{"compound": "CHCHCH adsorbed on Si-terminated IrSi(011) (axes b < a < c)", "method": "optB88-vdW//rev-vdW-DF2", "remark": "the same calculation in rev-vdW-DF2 missed its lab check", "formation energy relative to CH4(g) and H2(g) [eV]": 2.97}
{"compound": "CHCCC adsorbed on Ru(0001)", "method": "optB88-vdW//rev-vdW-DF2", "remark": "the same calculation in rev-vdW-DF2 missed its lab check", "formation energy relative to CH4(g) and H2(g) [eV]": 5.15}
{"compound": "chlorine incorporated in place of oxygen in an amorphous oxide of In, Ga and Zn in the atomic ratio 10:1:1", "system": "O site, d(O–Ga) = 1.86, 1.87 Å and d(O–Zn) = 1.97 Å in the pristine structure, EF = E_CBM, chemical potentials from ½Cl2 and ½O2", "method": "HSE06 (relaxed in HSE06)", "remark": "a learned potential made the glass; not checked against measurements; one site in one model; includes a lasting rearrangement of the glass", "defect formation energy E^f[X^q] for q = +1 [eV]": 0.95}
{"compound": "interstitial oxygen in amorphous indium gallium zinc oxide (In:Ga:Zn = 1:1:2)", "system": "at a site where it rests at charge 0 as a peroxide ion, with O bonded to Ga at 1.90 Å, In at 2.47 Å, and O bonded to Ga at 1.89 Å, Zn at 2.03 Å, Fermi level at the conduction band minimum, against ½O2", "method": "DD-PBE0", "remark": "a learned potential made the glass; not checked against measurements, and a related check on crystals missed; one site in one model; includes a lasting rearrangement of the glass", "defect formation energy E^f[X^q] for q = -2 [eV]": -1.47}